[DFT-r2SCAN] Nb5MoBiSb (space group Pmm2), (010) surface: E_surf = 2.02 J/m²
[DFT-r2SCAN] mattagamite (CoTe₂), (010) slab: E_surf = 0.45 J/m²